{"formula": "4H-SiC", "case": "O_i, 4H, q = -2, without phonon-carrier scattering, n_def = 1×10²⁰ cm⁻³", "xc": "r2SCAN + T-matrix and Boltzmann transport", "remark": "this method missed its lab check on dopants that give free carriers; the defect's scattering is probably a little low", "average inverse relaxation time for phonon-defect scattering at 2 THz [ns⁻¹]": 0.21, "average inverse relaxation time for phonon-defect scattering at 3 THz [ns⁻¹]": 1.1, "average inverse relaxation time for phonon-defect scattering at 4 THz [ns⁻¹]": 3.3, "average inverse relaxation time for phonon-defect scattering at 6 THz [ns⁻¹]": 18, "average inverse relaxation time for phonon-defect scattering at 8 THz [ns⁻¹]": 80, "average inverse relaxation time for phonon-defect scattering at 12 THz [ns⁻¹]": 66}